| Crystal | Space group | Case | Method | a-axis length [Å] | Unit-cell edge length b [Å] | Length of lattice vector c [Å] | Doped-site bond distance d_avg, averaged over the 6 nearest neighbours [Å] | ΔV/V (per-atom volumes) [%] |
|---|---|---|---|---|---|---|---|---|
| C₃Ta₂Ti | C2/m, No. 12 | N-on-C substitution (next to 6 Ta), -0.75% biaxial strain in the (112̄0) plane (cubic {110}), 1 in 12 substituted | PBE | 5.399 | 3.152 | 7.603 | 2.257 | -0.072 |